First-principles data

Formula, Space group, Functional, ΔHf [eV per atom]
monoclinic Y₂CuSi, P2₁/m, r²SCAN, -0.6
hexagonal YZnIn, P6₃mc, r²SCAN, -0.6
tetragonal La₄AgAl, P4/mmm, r²SCAN, -0.2
Rb4TlLa3S8, R-3m, r²SCAN+rVV10, -1.8